Simulation summary

According to DFT (LDA), Tl2Zn3N2Te (P6/mmm) has a volume of 24.0 Å³/atom.

At the DFT-r2SCAN level, corundum-type In2O3 shows an energy relative to the Pnma structure of -203.6 meV/atom.

At the r²SCANh level, NaHF2 (R-3m) shows a calculated band gap of 8.78 eV.

At the SevenNet-l3i5 (machine-learned potential) level, OsAgS3 (R3c) ((0001) biaxial strain, ε∥ = +2%, ε⊥ = 0) (remark: doubtful: it relaxed to a cell whose proportions differ from the given one's by over 8%) shows a mean in-plane stress, positive in tension of 0.574 GPa.